| Compound | System | Theory | Remark | Result |
|---|---|---|---|---|
| gas-phase abstraction from the aluminum complex Al(N(CH3)2)3 by NH2, yielding Al(CH3NCH2)(N(CH3)2)2 and NH3 | - | ωB97X-D3(BJ) | - | C–H interatomic distance for the bond that reacts in the first reactant 1.11 Å; Mayer's bond order for the reacting carbon-hydrogen bond in the first-listed reactant 0.95; Al Hirshfeld charge (first reactant) 0.58 e; partial charge on the reacting carbon atom of the first reactant (Hirshfeld) -0.07 e |
| gas-phase abstraction TS for In(CH3)3 + O → In(CH2)(CH3)2 + OH | on the triplet surface | ωB97X-D3(BJ) | - | C-H distance (breaking bond) 1.32 Å; MBO of the breaking C–H bond 0.50; distance between the O and H atoms of the bond being made 1.18 Å; Mayer bond order of the incipient O···H bond 0.48 |
| transition state of the gas-phase abstraction Pt(MeCp)(CH3)3 + Br → Pt(cyclo[C(CH2)CHCHCHCH])(CH3)3 + HBr | doublet PES | ωB97X-D3(BJ) | - | C-H distance (breaking bond) 1.58 Å; MBO of the breaking C–H bond 0.29; distance between the Br and H atoms of the bond being made 1.54 Å; Mayer bond order of the incipient Br···H bond 0.74 |
| gas-phase abstraction Co(EtCp)2 + H → Co(cyclo[C(CH2CH2)CHCHCHCH])(EtCp) + H2 | - | ωB97X-D3(BJ) | - | C–H interatomic distance for the bond that reacts in the first reactant 1.10 Å; Mayer's bond order for the reacting carbon-hydrogen bond in the first-listed reactant 0.97; Co Hirshfeld charge (first reactant) 0.11 e; partial charge on the reacting carbon atom of the first reactant (Hirshfeld) -0.12 e |
| abstraction reaction Sn(CH3)4 + O → Sn(CH2)(CH3)3 + OH in the gas phase | - | ωB97X-D3(BJ) | - | C–H interatomic distance for the bond that reacts in the first reactant 1.10 Å; Mayer's bond order for the reacting carbon-hydrogen bond in the first-listed reactant 0.95; Sn Hirshfeld charge (first reactant) 0.52 e; partial charge on the reacting carbon atom of the first reactant (Hirshfeld) -0.26 e |
| the transition state of the gas-phase abstraction Ni(tmeda)Cl2 + OH → Ni(CH3N(CH2)CH2CH2N(CH3)CH3)Cl2 + H2O | doublet path; tmeda: tetramethylethylenediamine | ωB97X-V | spin-contaminated | C-H distance (breaking bond) 1.21 Å; MBO of the breaking C–H bond 0.72; distance between the O and H atoms of the bond being made 1.50 Å; Mayer bond order of the incipient O···H bond 0.24 |
| gas-phase abstraction Cu(CH3NC(CH3)NCH3) + OH → Cu(CH3NC(CH3)NCH2) + H2O | Me-amd: N,N'-dimethylacetamidinate | ωB97X-D3(BJ) | - | C–H interatomic distance for the bond that reacts in the first reactant 1.10 Å; Mayer's bond order for the reacting carbon-hydrogen bond in the first-listed reactant 0.97; Cu Hirshfeld charge (first reactant) 0.38 e; partial charge on the reacting carbon atom of the first reactant (Hirshfeld) -0.08 e |
| gas-phase reaction between W(CH3)6 and CH3 yielding W(CH2)(CH3)5 and CH4 by abstraction | - | ωB97X-D3(BJ) | - | C–H interatomic distance for the bond that reacts in the first reactant 1.10 Å; Mayer's bond order for the reacting carbon-hydrogen bond in the first-listed reactant 0.94; W Hirshfeld charge (first reactant) 0.64 e; partial charge on the reacting carbon atom of the first reactant (Hirshfeld) -0.24 e |
| the product complex of the gas-phase abstraction Al(CH3CH(CH3)O)(CH3)2 + O → Al(CH3CH(CH3)O)(CH2)(CH3) + OH | triplet | ωB97X-D3(BJ) | - | interatomic distance R(C-H) for the bond cleaved during the reaction 3.34 Å; bond order (Mayer) of the C–H bond broken on going from reactants to products 0.00; d(O–H) for the bond formed by the reaction 0.96 Å; Mayer bond order of the new O–H bond made by the reaction 0.94 |
| abstraction reaction In(CH3)3 + O → In(CH2)(CH3)2 + OH in the gas phase | - | ωB97X-D3(BJ) | - | C–H interatomic distance for the bond that reacts in the first reactant 1.10 Å; Mayer's bond order for the reacting carbon-hydrogen bond in the first-listed reactant 0.95; In Hirshfeld charge (first reactant) 0.60 e; partial charge on the reacting carbon atom of the first reactant (Hirshfeld) -0.31 e |
| reactant complex of the gas-phase oxidative addition Rh(MeCp) + CH4 → RhH(MeCp)(CH3) | 2S+1 = 3 | ωB97X-D3(BJ) | - | interatomic distance R(C-H) for the bond cleaved during the reaction 1.12 Å; bond order (Mayer) of the C–H bond broken on going from reactants to products 0.89; d(Rh–C) for the bond formed by the reaction 2.43 Å; Mayer bond order of the new Rh–C bond made by the reaction 0.24; d(Rh–H) for the bond formed by the reaction 2.06 Å; Mayer bond order of the new Rh–H bond made by the reaction 0.12 |
| the gas-phase oxidative addition Ir(acac) + CH4 → IrH(acac)(CH3) | acac: acetylacetonate | ωB97X-D3(BJ) | - | d(C–H) of the broken bond in the product 2.46 Å; residual C···H Mayer bond order in the product after cleavage of that bond 0.00; product Ir-C bond length (bond formed by the reaction) 1.90 Å; Mayer's bond order for the new iridium-carbon bond in the reaction product 1.26; product Ir-H bond length (bond formed by the reaction) 1.57 Å; Mayer's bond order for the new iridium-hydrogen bond in the reaction product 0.96 |
| gas-phase oxidative-addition pathway from CoH(PF3)3 + CH4 to CoH2(CH3)(PF3)3 | - | ωB97X-D3(BJ) | the path may end in a higher isomer of the product | d(C–H) of the broken bond in the product 3.53 Å; residual C···H Mayer bond order in the product after cleavage of that bond 0.06; product Co-C bond length (bond formed by the reaction) 2.04 Å; Mayer's bond order for the new cobalt-carbon bond in the reaction product 0.76; product Co-H bond length (bond formed by the reaction) 1.49 Å; Mayer's bond order for the new cobalt-hydrogen bond in the reaction product 0.70 |
| the transition state of the gas-phase abstraction Ru(cod)(CO)3 + Cl → Ru(cyclo[CH2CH2CHCHCH2CHCHCH])(CO)3 + HCl | doublet path; cod: 1,5-cyclooctadiene | ωB97X-D3(BJ) | - | C-H distance (breaking bond) 1.38 Å; MBO of the breaking C–H bond 0.42; distance between the Cl and H atoms of the bond being made 1.56 Å; Mayer bond order of the incipient Cl···H bond 0.51 |
| Ir(Me-amd)(CO)2(g) + O(g) → Ir(CH3NC(CH3)NCH2)(CO)2(g) + OH(g) | Me-amd: N,N'-dimethylacetamidinate | ωB97X-D3(BJ) | - | C–H interatomic distance for the bond that reacts in the first reactant 1.10 Å; Mayer's bond order for the reacting carbon-hydrogen bond in the first-listed reactant 0.95; Ir Hirshfeld charge (first reactant) 0.06 e; partial charge on the reacting carbon atom of the first reactant (Hirshfeld) -0.07 e |
| gas-phase IrCl(CO)3 + CH4 → IrH(CH3)Cl(CO)3 oxidative addition transition state | reaction path with 2S+1 = 1 | ωB97X-D3(BJ) | - | C-H distance (breaking bond) 1.48 Å; MBO of the breaking C–H bond 0.45; distance between the Ir and C atoms of the bond being made 2.27 Å; Mayer bond order of the incipient Ir···C bond 0.50; distance between the Ir and H atoms of the bond being made 1.64 Å; Mayer bond order of the incipient Ir···H bond 0.51 |